Compound	Symmetry	System	Theory	Remark	Result	experiment
CdI2	-	ultrathin sheet, isotropic in-plane strain of +2%	vdW-DF2	-	lowest optical phonon frequency at Γ (imaginary shown as negative) 41.62 cm^-1	-
NbWSe2S2	P3m1	-	PBE+D3(BJ)	-	unit-cell edge length a 3.287 angstrom; lattice parameter c 12.34 angstrom; crystal density 7.175 g/cc; mean nearest-neighbour distance 2.478 angstrom	-
TiWO5	Pmn2_1	(001) plane strained biaxially by +1.6%, remaining dimensions unchanged	PBE	-	mean nearest-neighbour distance 1.806 angstrom; shortest O–X distance (X in the first shell) 1.678 angstrom; longest O–X distance (X = first-shell neighbor) 2.035 angstrom	-
CoCuGa6	P-6m2	-	PET-OMat-S (machine-learned potential)	without LO-TO splitting	maximum zone-center phonon frequency (no LO-TO splitting) 195 cm^-1	-
Au7Zn	P2/m	-	MACE-MPA-0 (machine-learned potential)	without LO-TO splitting	maximum zone-center phonon frequency (no LO-TO splitting) 148 cm^-1	-
CaGeF4	P4/nmm	-	PBE+D3(BJ)	-	crystal density 3.775 g/cc; mean nearest-neighbour distance 2.137 angstrom; unit-cell edge length a 4.139 angstrom; lattice parameter c 9.694 angstrom; Ge-site bond length averaged over the 5 nearest neighbours 2.092 angstrom	-
LuVIn	Fmm2	biaxial ε_∥ = -1.5%, (010) plane	PBEsol	-	near-Fermi-level density of states (DOS, window half-width ≈ 0.4 eV) 0.700 states/eV per atom; highest spin moment of any atom 2.017 Bohr magnetons; ΔE vs. the undeformed cell 4.973 meV per atom; average in-plane normal stress (+ tensile, − compressive) -2.728 GPa	-
ordered Hf0.25Zr0.25Ti0.5O2	Cmm2	-	r2SCAN	doubtful	average electron effective mass 3.61 m0	-
CuIn	Imma	-	MACE-MPA-0 (machine-learned potential)	-	mean atomic volume 18.2 Å^3/atom	-
L12 AuCu3	-	-	EAM (force field)	-	G_VRH 24.35 GPa; E_Hill 67.80 GPa; elastic stiffness c11 116.3 GPa; elastic stiffness c12 98.70 GPa; elastic stiffness c44 46.64 GPa; ν_VRH 0.392	C11 190.7 GPa (single crystal), C12 135 GPa (L1_2, single crystal, 298 K), C44 66.3 GPa (single crystal); AuCu3 (fcc, Fm-3m): Young's modulus 114.74 GPa (polycrystal)
Sr3YSi8	R32	-	r2SCAN	-	formation energy -0.39 eV atom⁻¹	-
PbCuPF	P4/mmm	-	SCAN	doubtful: it includes the strain energy of another functional's geometry	formation energy -0.62 eV atom⁻¹	-
Sb2Te3	-	ultrathin sheet	HSE06@PBE	-	calculated lowest direct bandgap 1.183 eV	-
PtPd	I41/amd	+3.6% shear strain between [001] and [110]	PBE	-	near-Fermi-level density of states (DOS, window half-width ≈ 0.2 eV) 1.967 states/eV per atom; Fermi-surface average of v_F 2.643 10⁵ m/s; ΔE vs. the undeformed cell 4.249 meV per atom; shearing stress (τ) 2.627 GPa	-
TiTaNbN3	P3m1	under 10 GPa	PET-OMAD-S (machine-learned potential)	-	mean atomic volume 9.8 Å^3/atom	-
MgInB2C2	Pmm2	-	PBE	doubtful: it includes the strain energy of another functional's geometry	formation energy 0.30 eV atom⁻¹	-
PNbS4	I-4	biaxial ε_∥ = -1%, (001) plane	PBEsol	without LO-TO splitting	maximum zone-center phonon frequency (no LO-TO splitting) 435 cm^-1	-
MgLi2SiO4	P-3m1	-	PBE	-	crystal density 2.433 g/cc; mean nearest-neighbour distance 1.815 angstrom; unit-cell edge length a 3.000 angstrom; lattice parameter c 11.41 angstrom; mean first-shell distance at the Li site 1.646 angstrom	-
SnCdSe2	P4/mmm	with the lattice vectors of SnGeSe2	AM05	-	near-Fermi-level density of states (DOS, window half-width ≈ 0.2 eV) 0.199 states/eV per atom; Fermi-surface average of v_F 7.369 10⁵ m/s	-
Hf3Nb4C3N4	Cm	-	WC	-	near-Fermi-level density of states (DOS, window half-width ≈ 0.4 eV) 0.332 states/eV per atom	-
YSc	P-6m2	biaxial ε_∥ = +1.2%, (0001) plane	PET-MAD-S 1.6 (machine-learned potential)	-	ΔE vs. the undeformed cell 2.346 meV per atom; average in-plane normal stress (+ tensile, − compressive) 1.056 GPa	-
ordered MoSe1.75S0.25	-	ultrathin sheet	HSE06@PBE	doubtful	EA 3.32 eV	-
TiSi3O8	R-3m	biaxial ε_∥ = -0.75%, (11-20) plane	LDA	-	hole conductivity effective mass (directional harmonic mean) 1.447 m0	-
ordered In0.5Ga0.5AlO3	R3	-	LAK	-	calculated electronic band gap 3.93 eV	-
ordered CuIn0.5Ga0.5O2	P-3m1	-	LDA	without LO-TO splitting	maximum zone-center phonon frequency (no LO-TO splitting) 744 cm^-1	-
SnSSe	-	ultrathin sheet, uniaxially strained in-plane by +0.75%, normal to a shortest lattice vector	HSE06@PBE	-	valence band maximum below the vacuum level 6.61 eV	-
PbO	-	ultrathin sheet, uniaxially strained in-plane by +3%, normal to a shortest lattice vector	LDA	-	calculated lowest direct bandgap 2.733 eV	-
ordered Mg0.5Zn0.5O	Pm	biaxial ε_∥ = +1%, (001) plane	PBE	-	unit-cell edge length a 5.312 angstrom; b 3.071 angstrom; lattice parameter c 7.384 angstrom; crystal density 5.033 g/cc; mean nearest-neighbour distance 2.140 angstrom; shortest O–X distance (X in the first shell) 2.121 angstrom	-
Y2SbTe2S	P-3m1	-	r2SCAN	-	formation energy -1.18 eV atom⁻¹	-
NaCl-type AlP	-	-	GFN1-xTB (tight binding)	-	G_VRH 40.74 GPa; E_Hill 105.8 GPa; elastic stiffness c11 162.2 GPa; elastic stiffness c12 50.35 GPa; elastic stiffness c44 32.90 GPa	-
ZrMoC2	P4/mmm	-0.75% biaxial strain in the (001) plane	PET-OMAD-S (machine-learned potential)	-	mean atomic volume 11.2 Å^3/atom	-
CoPtNi	Imm2	+2% biaxial strain in the (001) plane	PBE	-	net spin moment 0.99 μ_B/atom	-